{"formula": "amorphous InGaZnO4 (a-InGaZnO4)", "case": "O atom (bonded to 2 Ga and 1 Zn; 3.41 Å from the defect) at an O vacancy holding one H (charge -1; as H on metal; the missing O was bonded to 3 In and 1 Zn; nearest metals Zn at 1.5 Å, Zn at 1.7 Å, Zn at 1.8 Å, Zn at 2.4 Å and Zn at 3.2 Å)", "xc": "HSE06 on r2SCAN geometries", "remark": "such values missed their lab check; a learned potential made the glass; metals trap two of the electrons, and in HSE06 such forms are almost never as stable as charge +1; includes a lasting rearrangement of the glass", "C_Q (e²qQ/h) of ¹⁷O [MHz]": 3.75}
{"formula": "NH2-functionalized (101) face of α-cristobalite SiO2 (4.9 groups/nm²)", "case": "band of the rock of CH3 bonded to C (mixed with the C-C stretch of CH3 bonded to C; the 3rd highest in wavenumber of 4 such; 2 modes per cell) at the reacting site after the step N-H* + Hf(NEtMe)4 → N-Hf(NEtMe)3* + HNEtMe, slab model with a cell area of 1.6 nm²", "xc": "r2SCAN+rVV10", "remark": "such values missed their lab check in r2SCAN+rVV10; one of several forms of this termination; the product may have lower forms", "intensity-weighted mean harmonic frequency [cm⁻¹]": 883, "harmonic wavenumber ν̃ of the deuterated analogue (D instead of H) [cm⁻¹]": 732}
{"formula": "amorphous Si3N4 with 4.3 NH2 and 4.3 NH per nm²", "case": "reaction Mo(CO)6 → Mo(CO)5* + CO at a full inhibitor layer of benzenethiol (bound by PhSH + NH2* → C6H5S* + NH3; 3.4 per nm²), less one molecule per cell,, 1.16 nm² cell, gas at 10 Pa", "xc": "transition-state theory on rev-vdW-DF2//r2SCAN+rVV10", "remark": "not checked against measurements; an unconfirmed saddle; its edge-sharing tetrahedra may be unusually reactive; one patch of a glass that a learned potential made; the slab has a lower form; with estimated vibrations", "log₁₀ of the net reaction rate per surface site (s⁻¹) at 150 °C, side reactions ignored": -13.8, "log₁₀ of the net reaction rate per surface site (s⁻¹) at 250 °C, side reactions ignored": -11.3, "log₁₀ of the net reaction rate per surface site (s⁻¹) at 350 °C, side reactions ignored": -9.6}
{"formula": "initially clean monoclinic HfO2(-111) with 5.3 O per nm² each replaced by 2 Br", "case": "reaction O(surface) + 2 HBr(g) → 2 Br(surface) + H2O(g), in-plane supercell area: 1.31 nm2", "xc": "rev-vdW-DF2//r2SCAN+rVV10", "remark": "not checked against measurements; a rebuilt layer, which a real surface needn't reach", "coverage-averaged reaction energy, 0 → this coverage [eV]": -0.77, "average ΔE of reaction over the coverage range from 3.1 per nm² to the present coverage [eV]": 0.23}